Calculations on Y6PdS4 [Cmcm] with r2SCAN yield a minimum yttrium–sulfur bond distance d_min of 2.74 Å and a minimum yttrium–palladium bond distance d_min of 2.85 Å.
With r2SCAN, we obtain for YMgCuZn [F-43m] a minimum magnesium–copper bond distance d_min of 2.90 Å, a minimum magnesium–zinc bond distance d_min of 2.90 Å and a minimum yttrium–copper bond distance d_min of 2.90 Å.
Calculations on Y7CoS5 [Cmcm] with r2SCAN yield a minimum yttrium–sulfur bond distance d_min of 2.71 Å and a minimum yttrium–cobalt bond distance d_min of 2.83 Å.
With r2SCAN, we obtain for LaRu2GeP [I4mm] a minimum ruthenium–phosphorus bond distance d_min of 2.33 Å, a minimum ruthenium–germanium bond distance d_min of 2.45 Å and a minimum lanthanum–ruthenium bond distance d_min of 3.23 Å.
With r2SCAN, we obtain for Li2(OH)At [Pnma] a minimum oxygen–hydrogen bond distance d_min of 0.97 Å, a minimum lithium–oxygen bond distance d_min of 1.93 Å and a minimum hydrogen–astatine bond distance d_min of 2.84 Å.
Calculations on Tl3La3US8 [R-3m] with r2SCAN+rVV10 yield a minimum uranium–sulfur bond distance d_min of 2.73 Å, a minimum lanthanum–sulfur bond distance d_min of 2.88 Å and a minimum thallium–sulfur bond distance d_min of 3.25 Å.
Calculations on CrNi6Ga [P4/mmm] with r2SCAN yield a minimum chromium–nickel bond distance d_min of 2.48 Å, a Ni–Ni nearest-neighbor distance of 2.48 Å and a minimum nickel–gallium bond distance d_min of 2.50 Å.
Calculations on Gd2MgRhO6 [P21/c] with r2SCAN yield a minimum rhodium–oxygen bond distance d_min of 1.98 Å, a minimum magnesium–oxygen bond distance d_min of 2.03 Å and a minimum gadolinium–oxygen bond distance d_min of 2.29 Å.
Calculations on Ti5NbMn6 [Immm] with r2SCAN yield a minimum titanium–manganese bond distance d_min of 2.58 Å and a minimum niobium–manganese bond distance d_min of 2.61 Å.
With r2SCAN+rVV10, we obtain for UHfSnS6 [P-31c] a minimum hafnium–sulfur bond distance d_min of 2.53 Å, a minimum uranium–sulfur bond distance d_min of 2.55 Å and a minimum tin–sulfur bond distance d_min of 2.81 Å.
With r2SCAN, we obtain for LaAg2Al [Pnma] a minimum silver–aluminum bond distance d_min of 2.67 Å and a minimum lanthanum–silver bond distance d_min of 3.16 Å.
With r2SCAN, we obtain for ScTi4Rh5 [P4/mmm] a minimum titanium–rhodium bond distance d_min of 2.62 Å and a minimum scandium–rhodium bond distance d_min of 2.86 Å.
With r2SCAN+rVV10, we obtain for C21H15FO [C2] a minimum hydrogen–oxygen bond distance d_min of 0.98 Å, a minimum carbon–hydrogen bond distance d_min of 1.08 Å, a minimum carbon–fluorine bond distance d_min of 1.36 Å and a C–C nearest-neighbor distance of 1.37 Å.
With r2SCAN+U+rVV10, we obtain for CuN4H12I4 [C2/m] a minimum nitrogen–hydrogen bond distance d_min of 1.02 Å, a minimum copper–nitrogen bond distance d_min of 2.03 Å and a minimum hydrogen–iodine bond distance d_min of 2.75 Å.
Calculations on FePt4ZnGa2 [P4/mmm] with r2SCAN yield a minimum iron–platinum bond distance d_min of 2.66 Å, a minimum platinum–gallium bond distance d_min of 2.66 Å and a minimum platinum–zinc bond distance d_min of 2.68 Å.
With r2SCAN, we obtain for La2OS2 [Ibam] a minimum lanthanum–oxygen bond distance d_min of 2.38 Å and a minimum lanthanum–sulfur bond distance d_min of 2.91 Å.
With r2SCAN, we obtain for VNi2B4 [Immm] a B–B nearest-neighbor distance of 1.73 Å, a minimum nickel–boron bond distance d_min of 2.09 Å and a minimum vanadium–boron bond distance d_min of 2.28 Å.
Calculations on Hf3C2S [P63/mmc] with r2SCAN yield a minimum hafnium–carbon bond distance d_min of 2.24 Å and a minimum hafnium–sulfur bond distance d_min of 2.67 Å.
With r2SCAN, we obtain for MgZrNi10 [Pmmm] a Ni–Ni nearest-neighbor distance of 2.33 Å, a minimum magnesium–nickel bond distance d_min of 2.69 Å and a minimum zirconium–nickel bond distance d_min of 2.71 Å.
Calculations on YAg6Zn6 [Immm] with r2SCAN yield a Zn–Zn nearest-neighbor distance of 2.55 Å, a minimum silver–zinc bond distance d_min of 2.68 Å, an Ag–Ag nearest-neighbor distance of 2.77 Å and a minimum yttrium–silver bond distance d_min of 3.13 Å.
Calculations on Nd2Ti4O11 [C2/c] with r2SCAN yield a minimum titanium–oxygen bond distance d_min of 1.75 Å and a minimum neodymium–oxygen bond distance d_min of 2.37 Å.
Calculations on PuClF [P-6m2] with r2SCAN yield a minimum plutonium–fluorine bond distance d_min of 2.45 Å and a minimum plutonium–chlorine bond distance d_min of 3.06 Å.
Calculations on SrPt5Ga2 [Immm] with r2SCAN yield a minimum platinum–gallium bond distance d_min of 2.45 Å and a minimum strontium–gallium bond distance d_min of 3.22 Å.
With r2SCAN, we obtain for Ca2ZnSn [P21/m] a minimum zinc–tin bond distance d_min of 2.86 Å and a minimum calcium–zinc bond distance d_min of 3.15 Å.